{"formula": "HfInMgZr", "sg": "P2/m, monoclinic", "xc": "DFT (LDA)", "remark": "doubtful: it includes the strain energy of another functional's geometry", "energy of mixing from MgZr2In and MgHf2In in the P4/mmm structure [meV/atom]": -0.475}